Task: estimate the rev-vdW-DF2 result for Nb substituting for Sn (site 1 of 2) in HfSn2PtSe8 [P3m1] (1 in 6) (remark: doubtful).
Answer: substitution energy -1.21 eV

Task: estimate the PBEsol result for O incorporated on the F sublattice in SrAuF4 [I4/mcm] (1 of 16 replaced).
Answer: substitution energy 1.83 eV

Q: What does r²SCAN give for Hf substituting for Zr in Zr3Au3Cu2 [P-62m] (1 in 9)?
A: The substitution energy is 0.09 eV.

Q: What does PET-OMat-S (machine-learned potential) give for P incorporated on the Sn sublattice (site 1 of 2) in CsRbMgSn [Amm2] (1 of 8 replaced)?
A: The substitution energy is -0.39 eV.

Task: estimate the TM result for Re incorporated on the Ta sublattice in tantalum tetratelluride [C2/c] (1 of 6 replaced) (remark: doubtful: it includes the strain energy of another functional's geometry).
Answer: substitution energy 2.08 eV

Task: estimate the rMS-RPBEl result for Ag incorporated on the Cu sublattice (next to 4 Al, 1 Cu and 3 Ni) in Ni3Cu3Al2 [R3m] (1 of 12 replaced) (remark: doubtful: it includes the strain energy of another functional's geometry).
Answer: substitution energy 0.73 eV

Task: estimate the PBEsol result for In incorporated on the Ga sublattice (4-fold site) in Ga4AlN3P2 [C2] (1 of 12 replaced).
Answer: substitution energy 1.03 eV

Task: estimate the PBEsol result for Cr incorporated on the Cu sublattice in a sheet of copper germanate (1 of 6 replaced).
Answer: substitution energy -2.22 eV

Task: estimate the SOGGA result for Au substituting for Pd (site 1 of 3) in Ca6Pd5 [C2/m] (1 in 15).
Answer: substitution energy -0.31 eV

Task: estimate the HSE06 result for Br incorporated on the S sublattice (site 3 of 3) in La3TiAlS7 [P6_3] (1 of 14 replaced) (remark: doubtful: the cells may be in different spin or electronic states, so their differences needn't come from the stated change).
Answer: substitution energy 0.69 eV

Q: What does HSE06 give for Ge substituting for Sb (site 1 of 2) in SnSb4Te7 [P-3m1] (1 in 12) (remark: doubtful: it includes the strain energy of another functional's geometry)?
A: The substitution energy is 0.32 eV.

Task: estimate the SG4 result for Hg incorporated on the In sublattice in MgPt2In [P4/mmm] (1 of 8 replaced).
Answer: substitution energy 0.55 eV

Q: What does PET-MAD-S 1.6 (machine-learned potential) give for As incorporated on the Sb sublattice in Hf5Ga2Sb [Fmmm] (1 of 4 replaced)?
A: The substitution energy is -0.53 eV.

Task: estimate the SevenNet-0 (machine-learned potential) result for V substituting for Ti in L12 TiIr3 [Pm-3m] (1 in 8).
Answer: substitution energy 1.21 eV

Task: estimate the r2SCAN+rVV10+SOC result for Sb incorporated on the Te sublattice (site 3 of 4) in ordered Hg0.4Zn0.6Se0.2Te0.8 [Cm] (1 of 12 replaced) (remark: doubtful: it includes the strain energy of another functional's geometry).
Answer: substitution energy 1.17 eV

Task: estimate the r2SCAN+rVV10 result for Cu incorporated on the Co sublattice (site 1 of 2) in Mn4RuCo3 [Pmmm] (1 of 12 replaced).
Answer: substitution energy 0.21 eV